Computed values

With DD-r²SCAN, we obtain for scandium incorporated on the zirconium sublattice in monoclinic zirconia in P21/c, monoclinic (spin magnetic moments of 2 and 1 μB in charge states +1 and 0, respectively, metastable in charge state 0) (remark: the same atoms are lower as another defect; the host itself traps this carrier about as well) an ε(+1/0) − Ev of 0.85 eV and an Ec − ε(+1/0) of 5.16 eV. Calculations on Ti(NMe2)4 adsorbed on bare rutile TiO2(110) (0.87 intact molecules per nm²) with RPBE-D3//r²SCAN+rVV10 (remark: not checked against measurements; partly dissociated, with a bond stretched by over 18%; depends on the slab's thickness; at best metastable, as a reacted form is lower in r2SCAN+rVV10) yield an Ead (negative values indicate attraction to the surface) of -1.35 eV.